α-aluminum(III) oxide in R-3c, O interstitial next to substitutional F on the O site by hybrid DFT (HSE06) (remark: the host may rearrange around F_O–O_i(+2); shallow levels aren't counted) → highest stable charge 2 e